Simulation summary

| compound | case | method | result |
|---|---|---|---|
| intermediate in the aqueous oxidation of the Si-Si bond of SiF3-Si(SiH3)2GeH3 (a cluster model of SiGe) by H2O2 | 3 further explicit waters, etchant at 1 mol/L, multistep oxidation; at this point: adduct | ωB97M-V/SMD//B3LYP-D4 | Si–Si(leaving group) Wiberg bond index 0.83; IAO partial charge of the central Si 1.69 e; IAO partial charge of the leaving silicon atom -0.24 e; Si-O Wiberg bond order (new bond) 0.52 |
| TS-1 of Si-Si bond breaking by water in the silicon model cluster SiF3-SiH2SiH3 in aqueous solution | 3 further explicit waters, in pure water, associative path; at this point: Si-O forms and H transfer | ωB97M-V/SMD//B3LYP-D4 | Si–Si(leaving group) Wiberg bond index 0.90; IAO partial charge of the central Si 1.68 e; IAO partial charge of the leaving silicon atom 0.11 e; bond order (Wiberg) of the nascent Si–O bond 0.24 |